DFT results

HSE06 gives interstitial Fe in zinc-blende GaAs (F-43m) (neutral, 2 unpaired electrons) a distance from Fe to Ga (the 4 nearest Ga) of 2.50 Å, a stretching force constant between Fe and Ga (the 4 nearest Ga) of 2.5 eV/Å², a distance from Fe to As (the 6 nearest As) of 2.85 Å and a stretching force constant between Fe and As (the 6 nearest As) of 1.1 eV/Å².